Q: What does RPBE//r2SCAN+rVV10 give for the removal of one surface atom as SiCl3(g) on initially bare 4H-SiC(11-20) after adsorption of 11.2 HCl per nm² (1.07 nm² cell) (remark: not checked against measurements; a rebuilt layer, which a real surface needn't reach; an upper bound)?
A: The minimum removal energy over the sites sampled, any ligands coming from the surface is 2.89 eV.

Q: What does r2SCAN ΔSCF on r2SCAN+rVV10 geometries give for a Si atom (in SiH; bonded to H, and to 3 Co of the surface) of the adsorbed product of the step SiH3* → SiH2* + H* (earlier: SiH4 dissociates at its bond to H) on clean Co(0001) (coverage 1.19 per nm²) (remark: not checked against measurements; the product may have lower forms)?
A: The XPS chemical shift of Si 2p3/2 vs. Si bonded to 4 H in SiH4(g) (adsorbate-free surface work function added) is -2.82 eV, the initial-state Si 2p3/2 binding energy shift (vs. Si bound to 4 H in gaseous SiH4, work function of the adsorbate-free surface added) is 1.31 eV and the final-state (FS) term of the Si 2p3/2 CLS (ref. Si bound to 4 H in SiH4 gas, adsorbate-free surface WF added) is -4.13 eV.

Q: What does B3LYP-D4/C-PCM with no outer waters give for Co(C6H5N3)2(H2O)4²⁺ (aq) (octahedral, quartet, ligand bound by 2 ring N, protonated at ring N ×2; ligand, in any protonation state: benzotriazole)?
A: The O–H bond length for the most positively charged H is 0.971 Å, the ZPE correction is 826.2 kJ mol⁻¹ and the coordination number of cobalt is 6.

Task: estimate the r2SCAN with semicore states result for an O atom (bonded to 3 In at 2.07 to 2.14 Å) in amorphous InGaO_x (In/Ga = 3/1) (defect-free, quenched sample 8) (remark: such values missed their lab check; a learned potential made the glass).
Answer: nuclear quadrupole coupling constant C_Q of ¹⁷O 4.04 MHz